Computed values

crystal; space group; method; remark; energy of mixing ΔE_mix (reference states: Pd₄Au₄Bi and Pd₄Cd₄Bi, both in space group I4/mmm) [meV per atom]
Pd₈Cd₅Au₃Bi₂; Cm, No. 8; HSE06; doubtful: it includes the strain energy of another functional's geometry; -41.97